compound  case  theory  result
m-HfO2 (P21/c)  clamped to the polar phase's (101) plane at +2% biaxial strain, in its own lowest orientation  r2SCAN+rVV10  mean Born effective charge of Hf 5.17 e; mean Born effective charge of O -2.58 e
tetragonal (P42/nmc) Hf0.5Zr0.5O2  clamped to the polar phase's (011) plane at -1% biaxial strain, in its own lowest orientation, one quasi-random Hf16Zr16O64 cell  r2SCAN+rVV10  mean Born effective charge of Hf 5.32 e; mean Born effective charge of Zr 5.40 e; mean Born effective charge of O -2.68 e